Simulation summary

At the r2SCAN meta-GGA level, Ru on Ga's site in GaAl3P4 [P-43m] (an ordered alloy) (remark: the spin is unsure) shows a Ru local moment for q = -2 (PAW sphere) of 1.60 μ_B.